Computed values

InGa2P2Bi in P3m1, Bi_Ga⁰ center (next to 3 Bi and 1 P), 24-site supercell | PBEsol | average nearest-neighbor outward relaxation at the defect site 0.279 Å | maximum host-atom displacement Δr_max 1.586 Å
Li2Ga, (010)-oriented film, with a thickness of about 9 Å | PBEsol | workfunction 3.61 eV
ordered Ga0.8Al0.2Sb in R3m | PBE0 | calculated lowest direct bandgap 1.482 eV [experiment: Ga0.8Al0.2Sb (alloy, F-43m): band gap 0.94 eV (300 K, cast ingot, p-type 8.6e17 to 2.8e18 cm-3, optical)]
CoPtSi2 in Pmc21, Fe substituting for Co, 1 in 8 | PBE | D(E) averaged from about 0.4 eV below to about 0.4 eV above EF 0.290 states/eV per atom
rhombohedral BiFeO3 in R3c | PBE (remark: not the ground state) | D(E) averaged from about 0.4 eV below to about 0.4 eV above EF 0.551 states/eV per atom | spin polarization ratio near the Fermi energy -49.64 % | maximum site-projected spin moment 3.155 μ_B [experiment: ordered moment 3.8 μB (for Fe, approximate)]
Ca4SnPbO8 in P2/m | PBEsol (remark: doubtful) | hole conductivity effective mass (directional harmonic mean) 2.398 m₀
GeSi2N4 in Cc, B_Si center (site 2 of 2), 1 in every 8 substituted | PBEsol (remark: doubtful) | total spin magnetic moment of the cell 1.001 μ_B
ScTiBiAlO6 in R3 | PBE (remark: doubtful: it includes the strain energy of another functional's geometry) | heat of formation -2.63 eV per atom